Formula & Space group & Case & Method & Remark & Result \\
\hline
trigonal RuPd & P$\bar{3}$m1 & - & MS-B86bl & - & DOS near E$_F$ (about ±0.2 eV) 1.151 states/eV per atom; average Fermi velocity 3.714 10⁵ m/s \\
orthorhombic CoPdSi$_2$ & Pmc2$_1$ & - & HISS & - & DOS near E$_F$ (about ±0.2 eV) 0.121 states/eV per atom \\
cubic LiHfPtTl & F$\bar{4}$3m & - & r²SCAN+rVV10 & - & average volume per atom 17.1 Å^3/atom \\
orthorhombic Ni$_3$Pd$_3$In$_2$Sn$_4$ & Imm2 & - & DFT-r2SCAN & - & average volume per atom 18.8 Å^3/atom \\
tetragonal Mn$_2$W & I4/mmm & - & r²SCAN+rVV10 & - & DOS near E$_F$ (about ±0.4 eV) 0.794 states/eV per atom; DOS spin polarization near E$_F$ -40.39 %; largest atomic spin magnetic moment 3.015 Bohr magnetons \\
rhombohedral ordered Ga$_{0.5}$Al$_{0.5}$As & R3m & - & SCAN+rVV10 & - & average volume per atom 22.7 Å^3/atom \\
cubic Sr2Si & Fm-3m & +0.8% biaxial strain in the (001) plane & DFT (LDA) & - & calculated direct band gap 0.283 eV \\
triclinic ordered GaSe$_{1.75}$S$_{0.25}$ & P1 & - & DFT-HSE06 & doubtful & mixing enthalpy with respect to P1 GaSe$_2$ and P1 GaS$_2$ -4.027 meV atom⁻¹ \\